AgCd2InS4 (#121) by r2SCAN+rVV10 → mean linear thermal expansion at 300 K 3.1 ppm/K, mean linear thermal expansion from 300 to 1000 K 3.8 ppm/K, fully quasi harmonic thermal expansion at 300 K 3.2 ppm/K, mean Gruneisen parameter at 300 K 0.37, thermal pressure at 300 K 0.58 MPa/K, zero point swelling 0.42 % of volume
pyrite-type iridium oxide by DFT-r2SCAN → mean linear thermal expansion at 300 K 3.9 ppm/K, mean linear thermal expansion from 300 to 1000 K 5.1 ppm/K, fully quasi harmonic thermal expansion at 300 K 3.9 ppm/K, electrons part of thermal expansion -0.1 ppm/K, mean Gruneisen parameter at 300 K 1.20, thermal pressure at 300 K 3.6 MPa/K; vs observed: IrO2 (P42/mnm): linear thermal expansion coefficient 1.7 10⁻⁶/K (along c, 300 K)
pseudobrookite-type aluminum titanate by DFT-r2SCAN → mean linear thermal expansion at 300 K 6.9 ppm/K, fully quasi harmonic thermal expansion at 300 K 7.5 ppm/K, mean Gruneisen parameter at 300 K 1.46, thermal pressure at 300 K 4.0 MPa/K, zero point swelling 0.88 % of volume, volume at 300 K 10.27 Å³/atom; vs observed: linear thermal expansion coefficient 9.7 10⁻⁶/K (average)
α-zinc pyrovanadate by DFT-r2SCAN → mean linear thermal expansion at 300 K 1.5 ppm/K, mean linear thermal expansion from 300 to 1000 K 2.7 ppm/K, fully quasi harmonic thermal expansion at 300 K 1.5 ppm/K, mean Gruneisen parameter at 300 K 0.10, thermal pressure at 300 K 0.23 MPa/K, zero point swelling 0.55 % of volume
B3 beryllium selenide by DFT-r2SCAN → mean linear thermal expansion at 300 K 7.7 ppm/K, mean linear thermal expansion from 300 to 1000 K 9.6 ppm/K, fully quasi harmonic thermal expansion at 300 K 7.9 ppm/K, mean Gruneisen parameter at 300 K 0.94, thermal pressure at 300 K 1.8 MPa/K, zero point swelling 0.91 % of volume
MgVO3 (#63) by r2SCAN+U → mean linear thermal expansion at 300 K 1.7 ppm/K, mean linear thermal expansion from 300 to 1000 K 3.4 ppm/K, fully quasi harmonic thermal expansion at 300 K 1.7 ppm/K, mean Gruneisen parameter at 300 K 0.28, thermal pressure at 300 K 0.60 MPa/K, zero point swelling 0.75 % of volume
chalcopyrite silver aluminum selenide by DFT-r2SCAN → mean linear thermal expansion at 300 K 6.6 ppm/K, mean linear thermal expansion from 300 to 1000 K 7.2 ppm/K, fully quasi harmonic thermal expansion at 300 K 6.8 ppm/K, mean Gruneisen parameter at 300 K 0.73, thermal pressure at 300 K 1.1 MPa/K, zero point swelling 0.42 % of volume
Hf3Te2 (I4/mmm) by r2SCAN+rVV10 → mean linear thermal expansion at 300 K 10.1 ppm/K, mean linear thermal expansion from 300 to 1000 K 10.4 ppm/K, fully quasi harmonic thermal expansion at 300 K 10.9 ppm/K, mean Gruneisen parameter at 300 K 0.79, thermal pressure at 300 K 1.3 MPa/K, zero point swelling 0.25 % of volume